Simulation summary

[GFN1-xTB (tight binding)] Zr2NbSe6, nanosheet: density of states within about 0.4 eV of the Fermi energy = 0.946 states/eV per atom
[rVV10] Ru2Cl5I (Amm2), neutral Cl monovacancy (V_Cl) (site 1 of 3), 32-atom supercell: density of states within about 0.4 eV of the Fermi energy = 0.787 states/eV per atom
[SCAN] NbW3S5Se3 (P3m1): density of states within about 0.4 eV of the Fermi energy = 0.196 states/eV per atom
[r²SCAN] Sc4SbTe4 (C2/m): density of states within about 0.4 eV of the Fermi energy = 0.376 states/eV per atom
[HSE] famatinite Cu3SbS4, Ag atom occupying a Sb lattice site (Ag_Sb), 1/4 substitution: density of states within about 0.4 eV of the Fermi energy = 0.243 states/eV per atom
[GGA-PBEsol] RhCo6Ni2Al3 (Fmmm), neutral Rh antisite on the Co site (Rh_Co) (next to 4 Al, 4 Co, 2 Ni and 2 Rh), 36-atom supercell (remark: doubtful: it relaxed to a cell whose proportions differ from the given one's by over 8%): density of states within about 0.4 eV of the Fermi energy = 1.182 states/eV per atom, spin polarisation near the Fermi level = -42.23 %, total magnetic moment per cell = 23.9 μ_B, largest on-site spin moment = 1.310 μ_B
[r2SCAN+SOC] Ti5Hf2C2N5 (C2/m), neutral Ti monovacancy (V_Ti) (site 2 of 3), 42-atom supercell: density of states within about 0.4 eV of the Fermi energy = 0.283 states/eV per atom
[r2SCAN+SOC] V15Rh (Pm-3m), neutral Rh antisite on the vanadium site (Rh_V) (site 2 of 4), 32-atom supercell: density of states within about 0.4 eV of the Fermi energy = 1.232 states/eV per atom
[TM] Ti4AgIn3 (Fmmm): density of states within about 0.4 eV of the Fermi energy = 1.034 states/eV per atom
[GGA-PBEsol] Hf5Cu3 (P4/mmm), neutral Cu antisite on the Hf site (Cu_Hf) (8-fold site), 32-atom supercell: density of states within about 0.4 eV of the Fermi energy = 0.730 states/eV per atom
[GGA-PBEsol] TaFe4Al3 (P4/mmm), neutral Ta antisite on the Al site (Ta_Al) (next to 5 Al, 8 Fe and 1 Ta), 32-atom supercell: density of states within about 0.4 eV of the Fermi energy = 0.710 states/eV per atom, spin polarisation near the Fermi level = -38.69 %, total magnetic moment per cell = 4.046 μ_B, largest on-site spin moment = 0.735 μ_B
[GGA-PBEsol] Na6FeS4 (P63mc), Bi atom occupying a Fe lattice site (Bi_Fe), 1/4 substitution: density of states within about 0.4 eV of the Fermi energy = 0.268 states/eV per atom, spin polarisation near the Fermi level = -85.46 %, total magnetic moment per cell = 11.02 μ_B, largest on-site spin moment = 3.028 μ_B
[r²SCAN] Pd3Bi2S2 (C2/m): density of states within about 0.4 eV of the Fermi energy = 0.299 states/eV per atom
[BEEF-vdW] L12 Ni3Ge (remark: doubtful: the average over energy may be far from the value at the Fermi level itself, and can even change the other way): density of states within about 0.4 eV of the Fermi energy = 0.760 states/eV per atom
[MS0] TaNbVGe2 (Pmc21): density of states within about 0.4 eV of the Fermi energy = 0.566 states/eV per atom
[HSE] Ca2ZnGa4Al3 (P-4m2), neutral Ga monovacancy (V_Ga) (site 3 of 3), 30-atom supercell: density of states within about 0.4 eV of the Fermi energy = 0.228 states/eV per atom
[HSE] CaTi2O4 (Cmcm), Hf substituting for Ca, 1 in 6: density of states within about 0.4 eV of the Fermi energy = 0.130 states/eV per atom
[SG4] TaTi2Si3 (P2/m), neutral Si monovacancy (V_Si) (next to 4 Si, 4 Ta and 4 Ti), 36-atom supercell: density of states within about 0.4 eV of the Fermi energy = 0.629 states/eV per atom
[r2SCAN+rVV10+SOC] ZrNi2Si2 (I4/mmm), Ta atom occupying a Zr lattice site (Ta_Zr), 1/5 substitution: density of states within about 0.4 eV of the Fermi energy = 0.568 states/eV per atom
[r²SCAN] PdZrWSe6, Cl atom occupying a Se lattice site (Cl_Se) (site 4 of 6) in a sheet, 1/18 substitution: density of states within about 0.4 eV of the Fermi energy = 0.231 states/eV per atom
[r²SCAN] NbCo4Al (F-43m): density of states within about 0.4 eV of the Fermi energy = 0.968 states/eV per atom, spin polarisation near the Fermi level = -48.57 %, largest on-site spin moment = 1.670 μ_B
[AM05] HfZr3N (Pm-3m): density of states within about 0.4 eV of the Fermi energy = 0.867 states/eV per atom
[HSE] Hf6PdIn2 (P-62m): density of states within about 0.4 eV of the Fermi energy = 0.649 states/eV per atom
[GGA-PBEsol] W2TiMoS8 (Pmm2), P atom occupying a S lattice site (P_S) (next to 2 Mo and 1 W), 1/32 substitution: density of states within about 0.4 eV of the Fermi energy = 0.347 states/eV per atom
[vdW-DF3-opt2] Pd9CuBi2 (P4/mmm): density of states within about 0.4 eV of the Fermi energy = 0.686 states/eV per atom
[GGA-PBEsol] RhCo2NiAg2 (P1): density of states within about 0.4 eV of the Fermi energy = 1.053 states/eV per atom, spin polarisation near the Fermi level = -54.08 %, largest on-site spin moment = 1.860 μ_B
[HSE] Al (P4132), Zn substituting for Al (site 1 of 2), 1 in 40 (remark: doubtful): density of states within about 0.4 eV of the Fermi energy = 0.339 states/eV per atom
[HSE] Ba2MgAg2 (P4/mbm), Al substituting for Mg, 1 in 6: density of states within about 0.4 eV of the Fermi energy = 0.603 states/eV per atom
[HSE] Ca3Co4Si4 (I-42m), Ga substituting for Si, 1 in 12: density of states within about 0.4 eV of the Fermi energy = 0.431 states/eV per atom
[OFR2] RhPd3Ge4 (Pm): density of states within about 0.4 eV of the Fermi energy = 0.289 states/eV per atom
[GGA-PBEsol] Cu6GaGe (Pmm2): density of states within about 0.4 eV of the Fermi energy = 0.300 states/eV per atom
[r2SCAN+SOC] Mg2YAu2 (I4/mmm), Ga atom occupying an Au lattice site (Ga_Au), 1/10 substitution: density of states within about 0.4 eV of the Fermi energy = 0.482 states/eV per atom